Ga1 Ni3 [Pm-3m, #221]
functional: GGA-PBE
maximum on-site magnetic moment: 0.30 μ_B
magnetic polarization J: 0.21 T
absolute value of the spin polarization at EF: 63 %
lowest energy among non-FM spin configurations, referenced to FM: 9 meV per magnetic atom
measured: Ga1 Ni3 (Pm-3m): saturation moment per atom 0.029 μB (doped with 0.1 at.% Fe; printed per Fe atom, magnetization)

Ba2 Gd5 H12 [I4/mmm, #139]
functional: r²SCAN
maximum on-site magnetic moment: 6.94 μ_B
magnetic polarization J: 0.86 T
absolute value of the spin polarization at EF: 3 %
lowest energy among non-FM spin configurations, referenced to FM: -10 meV per magnetic atom

Fe3 Ga1 Ge2 [P6/mmm, #191]
functional: r²SCAN
maximum on-site magnetic moment: 2.25 μ_B
magnetic polarization J: 0.00 T
absolute value of the spin polarization at EF: 0.0 %
lowest energy among non-FM spin configurations, referenced to FM: -39 meV per magnetic atom

Zr2FeP2 [P63mc]
functional: r2SCAN+rVV10
maximum on-site magnetic moment: 1.36 μ_B
magnetic polarization J: 0.00 T
absolute value of the spin polarization at EF: 0.0 %
lowest energy among non-FM spin configurations, referenced to FM: -26 meV per magnetic atom

Ba2 Cu1 Ir1 O6 [I4/mmm, #139]
functional: r²SCAN
maximum on-site magnetic moment: 1.10 μ_B
magnetic polarization J: 0.00 T
lowest energy among non-FM spin configurations, referenced to FM: -12.9 meV per magnetic atom

Li1 Ni1 O2 [P21/c, #14]
functional: r²SCAN
maximum on-site magnetic moment: 0.86 μ_B
magnetic polarization J: 0.00 T
lowest energy among non-FM spin configurations, referenced to FM: 0.0 meV per magnetic atom

Mn2 Na1 O6 Pr1 [Imm2, #44]
functional: r²SCAN
remark: 4f moments left out
maximum on-site magnetic moment: 2.38 μ_B
magnetic polarization J: 0.00 T
lowest energy among non-FM spin configurations, referenced to FM: -61 meV per magnetic atom

Co1 Na2 O10 Si4 [P-1, #2]
functional: r2SCAN+U
remark: the magnetic order is undecided
maximum on-site magnetic moment: 2.59 μ_B
magnetic polarization J: 0.16 T
lowest energy among non-FM spin configurations, referenced to FM: 0.0 meV per magnetic atom

Ni3 O12 Pt5 [Immm, #71]
functional: r2SCAN+U
maximum on-site magnetic moment: 1.73 μ_B
magnetic polarization J: 0.00 T
lowest energy among non-FM spin configurations, referenced to FM: -5 meV per magnetic atom

B4 Os3 Pa2 Ru3 [P6/mmm, #191]
functional: r²SCAN
remark: the magnetic order is undecided
maximum on-site magnetic moment: 0.41 μ_B
magnetic polarization J: 0.08 T
absolute value of the spin polarization at EF: 24 %
lowest energy among non-FM spin configurations, referenced to FM: 1 meV per magnetic atom

Ni7 O8 [Cmmm, #65]
functional: r2SCAN+U
maximum on-site magnetic moment: 1.67 μ_B
magnetic polarization J: 0.00 T
lowest energy among non-FM spin configurations, referenced to FM: -80 meV per magnetic atom

Sr2FeTiO6 [P4/mmm]
functional: r²SCAN
maximum on-site magnetic moment: 3.15 μ_B
magnetic polarization J: 0.39 T
absolute value of the spin polarization at EF: 55 %
lowest energy among non-FM spin configurations, referenced to FM: 12 meV per magnetic atom

Li4 Mn2 P3 [C222, #21]
functional: r²SCAN
maximum on-site magnetic moment: 3.77 μ_B
magnetic polarization J: 0.32 T
absolute value of the spin polarization at EF: 100 %
lowest energy among non-FM spin configurations, referenced to FM: -169 meV per magnetic atom

Eu1 In2 [P-3m1, #164]
functional: GGA-PBE
maximum on-site magnetic moment: 6.89 μ_B
magnetic polarization J: 0.99 T
absolute value of the spin polarization at EF: 20 %
lowest energy among non-FM spin configurations, referenced to FM: 13 meV per magnetic atom

CrMn5C2 [Pmn21]
functional: GGA-PBE
maximum on-site magnetic moment: 1.02 μ_B
magnetic polarization J: 0.00 T
absolute value of the spin polarization at EF: 0.0 %
lowest energy among non-FM spin configurations, referenced to FM: -9 meV per magnetic atom

Ga1 Gd1 Li1 [P-62m, #189]
functional: r²SCAN
maximum on-site magnetic moment: 7.25 μ_B
magnetic polarization J: 0.00 T
absolute value of the spin polarization at EF: 0.0 %
lowest energy among non-FM spin configurations, referenced to FM: -32 meV per magnetic atom